First-principles data

dimerized Si0.5Ge0.5(100)-(2×1) with all dimer atoms singly capped by hydrogen, etch step (*Si)GeF3 + HF(g) + H2O(g) → *SiH + GeF4(g) + H2O(g) (HF breaking the last Ge-Si back bond, with H2O as the proton's relay; once the site has reacted with 2 HF), at the Ge atom initially coordinated to three F at 1.73, 1.75 and 1.75 Å and one Si at 2.39 Å, breaking the 2.39 Å bond, 1.22 nm² supercell
functional: r2SCAN+rVV10
remark: may include the relief of strain in an etched pit; one random arrangement of the alloy
d(Si–H) of the new bond in the product: 1.49 Å